Simulation summary

formula; case; theory; remark; EB(Hf 4f7/2) − EB(substrate Hf 4f7/2) [eV]
amorphous HfO2 with 6.7 F per nm²; "surface Hf atom (bonded to 7 O, and to F of the adsorbate; 4.5 Å below the adsorbate-free surface's top heavy atom) beside reacted ClF3 (split into ClF2 (on Hf) and F (on Hf)), coverage 0.84 per nm²"; PBEsol ΔSCF on r²SCAN+rVV10 geometries; "its lab check passed, but had no case like this; one small patch, and a learned potential made the glass; the surface is metastable, as it has a lower form; other products may be lower; less sure for a transition metal in a compound"; 0.10